r2SCAN run on ZrN (Fm-3m, no. 225), stretched along [111], otherwise unconstrained finished: true stress σ at a tensile strain of 15% = 47.6 GPa, true stress σ at a tensile strain of 17.5% = 54.7 GPa